DFT results

* KBCH6 [R3m, No. 160]: DFT-r2SCAN ρ 1.06 g cm⁻³, atomisation energy per atom 3.52 eV/atom
* 1T-TiTe2 [P-3m1, No. 164]: r²SCAN+D4, from the optical spectrum Drude plasma frequency 2.62 eV
* Cu2ZnGa2Se5 [C2, No. 5]: DFT-HSE06 calculated energy gap 1.40 eV
* URuB4 [Cmmm, No. 65]: DFT-r2SCAN ρ 10.37 g cm⁻³, energy above the convex hull of competing phases -49 meV/atom, atomisation energy per atom 6.67 eV/atom, total DOS at the Fermi energy 0.51 per eV per atom
* NaInTe [Cmcm, No. 63]: r²SCAN+rVV10 volume 31.3 Å³ per atom
* LaAg5 [F-43m, No. 216]: isotropic Eliashberg theory in PBEsol superconducting Tc within the isotropic approximation to Eliashberg theory 0.0 K
* DyCuOSe [P4/nmm, No. 129]: DFT-r2SCAN (remark: 4f moments left out) net magnetization 0.00 μ_B/atom
* YScS2 [R-3m, No. 166]: DFT-PBEsol electron-phonon resistivity at room temperature along the direction of highest conductivity 22.85 μΩ cm, maximum-to-minimum directional resistivity ratio 1.09, ρph(77 K) from Ziman's resistivity formula 3.84 μΩ cm, phonon-limited TCR at room temperature 0.36 % per K, Drude relaxation time at room temperature 4.9 fs, plasma frequency (PBEsol) 6.41 eV